compound; functional; remark; energy of the configuration with broken surface bonds relative to the lowest-energy intact one [eV]
a 6-atom Mn cluster on α-cristobalite SiO2(101) with 4.9 single silanols per nm²; r²SCAN+rVV10; "this method missed its lab check; reactions weren't searched for, so a lower one may exist"; -1.75
a 6-atom Ta cluster on bare cubic TaN(100), distorted; DFT-PBEsol; "a soft, vacancy-free slab, unlike the real crystal; the same calculation in r2SCAN+rVV10 missed its lab check; reactions weren't searched for, so a lower one may exist"; -0.34